First-principles data

h-boron nitride in P6<sub>3</sub>/mmc, magnesium substitutional on boron (Mg<sub>B</sub>), at the measured lattice, charge 0, spin 1/2, about C1 symmetry, nucleus: B with 3 N at 1.39 to 1.47 Å, 3.02 Å from the atom with the most spin
functional: HSE
¹¹B quadrupolar coupling constant C<sub>Q</sub>: 3.76 MHz
asymmetry parameter of the electric-field-gradient (EFG) tensor: 0.27
N↑ − N↓ in the atom's Voronoi cell: -0.001 electrons
PAW-sphere s spin population of the atom: -0.001 electrons
integrated p spin density inside the atomic PAW sphere: -0.002 electrons